crystal	space group	case	functional	work function [eV]
Ir3 Si4	Pnma, #62	(001) facet, Ir-terminated, with Si and IrSi beneath	r2SCAN meta-GGA	4.42
La1 Mg3	Fm-3m, #225	(111) facet, Mg-terminated, with Mg and Mg beneath	r2SCAN meta-GGA	2.82